First-principles data

When the process SnS₂(g) + e⁻ → SnS(g) + S⁺(g) + 2e⁻ is calculated with ωB97M-V//ωB97X-D3(BJ) (remark: not checked against measurements), the Eth (thermochemical, 0 K) is 12.74 eV.
When Ge_Si in TaSi₂ (space group P6₂22) is calculated with PBEsol + defect scattering theory (remark: not checked against measurements), the Δρ0,avg/c in the dilute limit is 0.928 μΩ cm per at.%.
We ran PBEsol + a Boltzmann size-effect model on ZrCo₂Si₂ (space group I4/mmm) (no grain boundaries, completely diffuse surface scattering, orientation average) (remark: not checked against measurements; its bulk resistivity comes from a calculation that missed its lab check) and found that its resistivity at 295 K for a film thickness of 5 nm is 27.2 μΩ·cm, its resistivity at 295 K for a film thickness of 10 nm is 20.7 μΩ·cm, its resistivity at 295 K for a film thickness of 20 nm is 17.1 μΩ·cm and its resistivity at 295 K for a film thickness of 50 nm is 15.0 μΩ·cm.
When interstitial Ti in 4H-SiC (space group P63mc) (net spin 1 μB at charge +3 and 2 μB at charge +2) is calculated with HISS (remark: such values missed their lab check), the reorganisation energy λ for q = +3, starting at the q = +2 equilibrium geometry is 0.42 eV, the Huang–Rhys factor on the q = +3 potential energy surface, starting from the q = +2 structure is 7.6, the effective phonon frequency ħΩ for charge state +3 in the +3/+2 configuration coordinate diagram is 49 meV, the reorganisation energy λ for q = +2, starting at the q = +3 equilibrium geometry is 0.50 eV, the Huang–Rhys factor on the q = +2 potential energy surface, starting from the q = +3 structure is 8.4 and the effective phonon frequency ħΩ for charge state +2 in the +3/+2 configuration coordinate diagram is 54 meV.
We ran DFT-r2SCAN on the Σ17 (530)[001] symmetric tilt grain boundary in bcc Ta and found that its shortest tantalum-tantalum distance is 2.61 Å.
We ran RPBE on S substituting for Si at the metastable form of the coincidence interface of C54 TiSi2(001) with N-terminated TiN(111) (1.38 nm² per solute atom, 7:19 coincidence of surface unit cells, 4.2° in-plane rotation, strain in TiN of -3.1% and -3.6%, a-axis shortest and c-axis longest) (remark: the same calculation in r2SCAN missed its lab check; an idealized interface, with no sites tried inside the TiN; the clean interface may be only metastable; the host has moments that may be an artifact; the conductor would break within itself first; the fracture surfaces are metastable) and found that its solute-induced change in the work of separation per solute atom in the Rice-Wang model, solute on the TiSi₂ side after fracture (negative = embrittling) is -2.17 eV.
We ran DFT-r2SCAN on Se on N's site at the inversion domain boundary of the type IDB* on (10-10) in InN (space group P6₃mc) (charge state +1) (remark: not checked against measurements) and found that its ΔE_seg (site adjacent to the fault plane, nearest position, negative = segregation favored) is -0.002 eV and its segregation energy at the lowest-energy site near the fault (negative = bound) is -0.056 eV.
We ran PBEsol (partly with r2SCAN force constants) + T-matrix and Boltzmann transport on Ge_Al in zinc blende AlSb (charge +1, defect conc. 1E20 cm-3, w/o free-carrier scattering) (remark: the same calculation in r2SCAN missed its lab check on dopants that give free carriers; the defect's scattering is probably a little low) and found that its lattice thermal conductivity κL at 200 K is 48.3 W m-1 K-1, its lattice thermal conductivity κL at 400 K is 23.5 W m-1 K-1 and its lattice thermal conductivity κL at 600 K is 15.0 W m-1 K-1.
When NH₂ on the silicon-terminated (021) surface of C49-phase TiSi₂ (lattice parameters a < c < b) is calculated with r2SCAN+rVV10//rev-vdW-DF2 (remark: the same calculation in rev-vdW-DF2 missed its lab check), the E_f (vs. NH₃(g), H₂(g)) is -1.52 eV.
We ran PBEsol ΔSCF on r2SCAN+rVV10 geometries on a surface Si atom (bonded to 4 Si; 1.9 Å below the surface's top heavy atom; one of 12 alike) of Si(110), with one H on each top Si atom and found that its Si 2p3/2 core ionization energy (vacuum-level reference, calibrated using one measured peak) is 104.07 eV and its ΔEB(Si 2p3/2) relative to the substrate line is 0.04 eV.
When an O atom (bonded to 2 In and 1 Zn; 3.17 Å from the defect) at an O vacancy holding one H (charge +1; as H on metal; the missing O was bonded to 1 In, 1 Ga and 2 Zn; nearest metals Zn at 1.9 Å, Zn at 1.9 Å, In at 2.3 Å, Ga at 2.9 Å and Ga at 3.6 Å) in amorphous In-Ga-Zn oxide (In:Ga:Zn = 1:1:2) is calculated with DFT-r2SCAN (remark: such values missed their lab check; a learned potential made the glass), the ¹⁷O C_Q is 6.64 MHz and the electric field gradient asymmetry parameter is 0.26.
We ran RPBE//rev-vdW-DF2 on the reaction CHC(CF3)O* → CF3CO* + CH* on Ir(211) and found that its activation barrier relative to the adsorbed reactant is 1.02 eV.
When the reaction HfCl4 → HfCl3* + Cl* at a full inhibitor layer of benzaldehyde (bound by benzaldehyde → C7H5O* + ½ H2; 2.0 per nm²) on bare W(110) (1.48 nm² cell, gas at 10 Pa) is calculated with transition-state theory on optB88-vdW//r2SCAN+rVV10 (remark: not checked against measurements; from a constrained structure, not a true saddle; the inhibitors move aside, over an unknown barrier; with estimated vibrations), the decadic logarithm of the rate coefficient in s⁻¹ for reaction out of the adsorbed state at 250 °C is 12.3.
We ran HSE06 on r2SCAN geometries on a Zn atom (bonded to 4 O; 2.63 Å from the defect) at interstitial H (charge +1; as a hydroxyl; nearest metals Zn at 2.5 Å, Zn at 2.6 Å, In at 2.7 Å, In at 3.0 Å and Zn at 3.3 Å) in amorphous In-Ga-Zn oxide (In:Ga:Zn = 5:1:6) (remark: such values missed their lab check; a learned potential made the glass) and found that its zinc-67 quadrupolar coupling C_Q is -20.7 MHz.
We ran harmonic transition-state theory on optB88-vdW//rev-vdW-DF2 on the dissociation of SiBr₄* into SiBr₃* and Br* on Si-terminated hexagonal MoSi₂(101̄1) (remark: the same calculation in rev-vdW-DF2 missed its lab check on barriers; the surface itself rearranges) and found that its log10 kf(200 °C) in s⁻¹ is 7.2, its log10 kf(300 °C) in s⁻¹ is 8.2, its log10 kf(400 °C) in s⁻¹ is 9.0, its log10 kb (s⁻¹ per site, unit coverages) at 300 °C is -0.8 and its log10 of the fraction of gas-phase collisions with the surface that lead to reaction at 300 °C is -3.0.
When a Zn atom (bonded to 4 O; 3.66 Å from the defect) at an O vacancy holding two H (charge 0; as two H on metals; the missing O was bonded to 3 Ga; nearest metals Ga at 1.6 Å, Ga at 2.0 Å, Ga at 2.1 Å, Ga at 3.5 Å and Ga at 3.5 Å) in amorphous Ga-Zn mixed oxide with a molar Ga-to-Zn ratio of 5:1 is calculated with HSE06 on r2SCAN geometries (remark: such values missed their lab check; a learned potential made the glass), the zinc-67 quadrupolar coupling C_Q is -29.5 MHz.